GaN in P6_3mc, wurtzite structure, in tension along [10-11], other stresses relaxed | RPBE | tensile stress (true) at 1% extension: 2.31 GPa | tensile stress (true) at 2.5% extension: 5.72 GPa | tensile stress (true) at 5% extension: 11.4 GPa | tensile stress (true) at 7.5% extension: 16.6 GPa | tensile stress (true) at 10% extension: 21.4 GPa | tensile stress (true) at 12.5% extension: 25.4 GPa